Simulation summary

crystal  symmetry  case  method  remark  result
Y₃ZnGa₂(10-10) surface  P-3m1, no. 164  4.3 Å film  DFT (LDA)  doubtful  density of states within about 0.2 eV of the Fermi level 0.845 states/eV per atom
Fe₃Pt₂Pd  -  (101) slab, about 10 Å thick ({301} on the underlying tetragonal axes), with Mn for the outermost Pt  DFT-HSE06  -  density of states within about 0.2 eV of the Fermi level 0.381 states/eV per atom; spin polarisation near the Fermi level -36.06 %; largest spin moment on one atom 4.209 μB